{"compound": "monoclinic K₃Li₂IO₆", "space_group": "C2/m, No. 12", "method": "DFT (r2SCAN)", "average net Bader charge per K atom [e]": 0.85, "average net Bader charge per Li atom [e]": 0.89, "average net Bader charge per I atom [e]": 3.56, "average net Bader charge per O atom [e]": -1.31}